Simulation summary

Compound; Space group; Functional; Electronic density of states at the Fermi level N(E_F) [per eV per atom]
Ti6Rh2N; #14; r2SCAN; 0.85
Rh5PdGa4; #123; r2SCAN; 0.56
Zr6Ni16Ge7; #225; r2SCAN; 0.58
ThPo2Cl2; #12; r2SCAN+rVV10; 0.21
K2U2NpS6; #12; r2SCAN+rVV10; 0.15
Mn2FePd5; #139; r2SCAN; 0.56
NaSnS2; #166; r2SCAN; 0.58
Yb5Si3O12S; P63/m; r2SCAN; 0.91
Hf6Pd7Al16; #225; r2SCAN; 0.22
Y2MnIr4P3; #115; r2SCAN; 0.37
Nb2Ru3Zn; #65; r2SCAN; 0.23
SrPtAl3; #62; r2SCAN; 0.33